DFT results

Compound, Case, Theory, Remark, vL along c at constant D [km s⁻¹]
wurtzite GaN with Li on 4.17% of the cation sites and Si on 8.33% of the cation sites, "stress-free, one quasi-random Ga42Si4Li2N48 cell", r2SCAN+rVV10, not checked against measurements, 8.32
"wz-Al0.67Sc0.33N:Mg,Hf with 2.08% Mg and 2.08% Hf as percentages of all cation sites", "fully relaxed Al30Sc16HfMgN48 supercell, one special quasi-random structure", r2SCAN+rVV10, -, 8.48
wurtzite GaN with Zn on 16.7% of the cation sites and Ge on 16.7% of the cation sites, "stress-free, one quasi-random Ga32Zn8Ge8N48 cell", DFT (LDA), not checked against measurements, 7.94
wurtzite-type GaN with gadolinium substituted on 8.33% of the cation sites, "(0001) film, in-plane biaxial strain -3%, a single quasi-random Ga44Gd4N48 configuration", DFT (LDA), not checked against measurements, 7.66
wurtzite-type ZnO with magnesium substituted on 41.7% of the cation sites, "fully relaxed Zn28Mg20O48 supercell, one special quasi-random structure", DFT-HSE06, not checked against measurements, 6.97
wurtzite-type Al0.75Sc0.25N doped with zinc on 4.17% of the cation sites and oxygen on 4.17% of the anion sites, "fully relaxed Al34Sc12Zn2N46O2 supercell, one special quasi-random structure", DFT-HSE06, -, 9.19
wurtzite AlN with Sc on 41.7% of the cation sites, "(0001) film at -2% biaxial strain, one quasi-random Al28Sc20N48 cell", DFT (LDA), not checked against measurements, 8.35
"wz-AlN:Be,Sn with 4.17% Be and 4.17% Sn as percentages of all cation sites", "fully relaxed Al44Be2Sn2N48 supercell, one special quasi-random structure", DFT-r2SCAN, -, 10.70